{"compound": "Ga2TeSe", "space_group": "P3m1", "method": "PBE+D3(BJ)", "lattice constant a [Å]": 3.940, "length of lattice vector c [Å]": 16.16}